## (110)-oriented MgScRhPt surface [F4̄3m], 4.5 Å thick layer
r2SCAN meta-GGA results
near-Fermi-level density of states (DOS, window half-width ≈ 0.2 eV): 0.321 states/eV per atom

## W₃MoC₄, (100) surface slab, thickness ≈ 7 Å, indexed as {11-20} in the underlying hexagonal cell, Cr substituted for the outermost Mo
DFT-LDA results
near-Fermi-level density of states (DOS, window half-width ≈ 0.2 eV): 0.442 states/eV per atom

## CaPt4Ge2 [P42/mnm], (001) surface, 7.9 Å film
r2SCAN meta-GGA results
near-Fermi-level density of states (DOS, window half-width ≈ 0.2 eV): 0.418 states/eV per atom

## NbAu4Ag [P4/mmm], (110) surface, 4.1 Å film
r2SCAN+SOC results
remark: doubtful
near-Fermi-level density of states (DOS, window half-width ≈ 0.2 eV): 0.395 states/eV per atom

## Zr5RuFe4 [P4/mmm], (101) surface, 9.3 Å film
HSE06 hybrid DFT results
near-Fermi-level density of states (DOS, window half-width ≈ 0.2 eV): 0.459 states/eV per atom
spin polarisation in the vicinity of the Fermi level: 3.83 %
largest local magnetic moment (spin contribution): 3.154 Bohr magnetons

## ZrRuIn [Cmcm], (110) surface, 8.1 Å film
WC results
near-Fermi-level density of states (DOS, window half-width ≈ 0.2 eV): 0.666 states/eV per atom

## (001)-oriented Y₂Pt₂In₃ surface [C2/m], 13.6 Å thick layer
MVS results
near-Fermi-level density of states (DOS, window half-width ≈ 0.2 eV): 0.522 states/eV per atom

## (112̄0)-oriented SrMgCu₂Zn₂ surface [P3̄m1], 4.3 Å thick layer
DFT (PBEsol) results
remark: doubtful
near-Fermi-level density of states (DOS, window half-width ≈ 0.2 eV): 0.656 states/eV per atom